First-principles data

| Crystal | Space group | System | Method | Remark | Result |
|---|---|---|---|---|---|
| diamond cubic Si | Fd-3m | interstitial H next to interstitial O, charge -1 | DFT (r2SCAN) | such values missed their lab check; one k-point can split like atoms by about 0.3 eV; the frozen core may make Si's shifts 10 to 20% too large | initial-state Si 2p core-level shift ΔEB with respect to the perfect crystal for the atom at 0.0 Å from the defect centre -0.53 eV; Si 2p core-electron binding energy shift ΔCEBE referenced to defect-free bulk (initial-state model, mean of 2 atoms at a distance of 2.3 Å from the defect centre) -0.78 eV; initial-state Si 2p core-level shift ΔEB with respect to the perfect crystal for the atom at 2.4 Å from the defect centre -0.76 eV; initial-state Si 2p core-level shift ΔEB with respect to the perfect crystal for the atom at 3.3 Å from the defect centre -0.10 eV; Si 2p core-electron binding energy shift ΔCEBE referenced to defect-free bulk (initial-state model, mean of 2 atoms at a distance of 3.4 Å from the defect centre) -0.44 eV; initial-state Si 2p core-level shift ΔEB with respect to the perfect crystal for the atom at 3.5 Å from the defect centre -0.43 eV |
| 4H-SiC | P63mc | P on C's site next to a vacancy of C, 4H polytype, charge +1, on the C site with 4 Si at 1.89 Å and the C site with 4 Si at 1.88 to 1.90 Å | DFT (r2SCAN) | such values missed their lab check; the frozen core may make Si's shifts 10 to 20% too large | initial-state Si 2p core-level shift ΔEB with respect to the perfect crystal for the atom at 1.4 Å from the defect centre 0.47 eV; Si 2p binding energy shift from the defect-free crystal in the initial-state approximation, for one atom 2.4 Å from the defect centre (lower value of 2 site types at this distance) 0.42 eV; silicon 2p initial-state chemical shift in binding energy, referenced to the perfect lattice and averaged over the 2 atoms in the higher-valued of 2 distinct sets lying 2.4 Å from the centre of the defect 0.58 eV; initial-state Si 2p core-level shift ΔEB with respect to the perfect crystal for the atom at 3.1 Å from the defect centre 0.49 eV; Si 2p core-electron binding energy shift ΔCEBE referenced to defect-free bulk (initial-state model, mean of 2 atoms at a distance of 3.3 Å from the defect centre) 0.48 eV |
| beta-Si3N4 | - | C_N defect, net charge -1, at the N lattice position having 3 Si atoms 1.73 to 1.74 Å away | DFT (r2SCAN) | such values missed their lab check; the frozen core may make Si's shifts 10 to 20% too large | Si 2p core-electron binding energy shift ΔCEBE referenced to defect-free bulk (initial-state model, mean of 3 atoms at a distance of 1.7 Å from the defect centre) -1.40 eV; initial-state Si 2p core-level shift ΔEB with respect to the perfect crystal for the atom at 3.0 Å from the defect centre -0.45 eV |
| α-quartz SiO2 | - | H_i defect, defect charge of -1 | DFT (r2SCAN) | such values missed their lab check; the frozen core may make Si's shifts 10 to 20% too large | initial-state Si 2p core-level shift ΔEB with respect to the perfect crystal for the atom at 1.5 Å from the defect centre -2.03 eV; initial-state Si 2p core-level shift ΔEB with respect to the perfect crystal for the atom at 2.7 Å from the defect centre -1.17 eV; initial-state Si 2p core-level shift ΔEB with respect to the perfect crystal for the atom at 2.8 Å from the defect centre -1.16 eV; initial-state Si 2p core-level shift ΔEB with respect to the perfect crystal for the atom at 3.0 Å from the defect centre -0.66 eV; initial-state Si 2p core-level shift ΔEB with respect to the perfect crystal for the atom at 3.1 Å from the defect centre -0.73 eV; initial-state Si 2p core-level shift ΔEB with respect to the perfect crystal for the atom at 3.3 Å from the defect centre -0.71 eV |